Computed values

Y$_{3}$ThGe$_{3}$ (R3c), compare: mixture; RPBE; RPBE equilibrium volume: 26.14 Å³/atom; formation energy computed using the RPBE functional: -0.794 eV/atom
actinium phosphide (P6$_{3}$/mmc); DFT-HSE06; calculated bandgap: 0.72 eV
Ag$_{14}$RhI$_{3}$F$_{12}$ (C2/m); r2SCANh; mass density: 7.46 g/cc; energy above the convex hull of competing phases: 93 meV atom⁻¹
Pd2AuIn (I4/mmm), (112) surface; DFT-r2SCAN; E$_{surf}$: 1.13 J/m²
Lu$_{2}$UHfO$_{8}$ (I$\bar{4}$m2); DFT-HSE06; calculated bandgap: 3.12 eV
CaY6ThC10 (Pm); DFT-PBEsol; elastic shear modulus: 50 GPa; E: 128 GPa
CaFeO$_{2}$ (R$\bar{3}$m); DFT-r2SCAN; ΔH$_{f}$: -2.19 eV/atom
Tb2SeS (R3m); DFT-r2SCAN; ΔH$_{f}$: -2.18 eV/atom
YbGeF$_{6}$ (R$\bar{3}$); DFT-r2SCAN; bulk modulus K: 11 GPa
La$_{2}$WO$_{6}$(102) surface (P2$_{1}$2$_{1}$2$_{1}$), against: GaAs; HSE06, as a correction to r2SCAN (remark: about 0.5 eV more on a face of like energy); ionization energy (HSE06): 6.91 eV; HSE06 electron affinity: 1.99 eV
Rb$_{2}$HgI$_{2}$Cl$_{2}$(011) surface (P2$_{1}$/m); r2SCAN+rVV10; E$_{surf}$: 0.17 J/m²
WMo2Te6 (Cmcm), neutral Mo vacancy, Mo-rich; r2SCAN+rVV10; ΔE$_{f}$: 3.86 eV